Computed values

formula	system	method	remark	ΔE<sub>B</sub>(Hf 4f7/2) relative to the substrate line [eV]	initial-state contribution to the Hf 4f7/2 core-level shift relative to the substrate peak [eV]	Hf 4f7/2 XPS shift due to final-state effects, measured from the substrate's own peak [eV]
hydroxylated (-111) face of monoclinic-phase HfO<sub>2</sub> bearing 2.3 terminal and 2.3 bridging OH groups per square nanometer	surface Hf atom (bonded to 6 O, and to O of the adsorbate; 1.6 Å below the adsorbate-free surface's top heavy atom) beside the adsorbed product of the step (O)2HfCl2* + H2O → (O)2HfCl(OH)* + HCl (earlier: HfCl4 binds at O-H and loses Cl as HCl, then the grafted group loses Cl as HCl to another O-H), coverage 0.76 × 10¹⁴ cm⁻²	r2SCAN ΔSCF on r2SCAN+rVV10 geometries	its lab check passed, but had no case like this; the product may have lower forms; less sure for a transition metal in a compound	0.31	0.24	0.07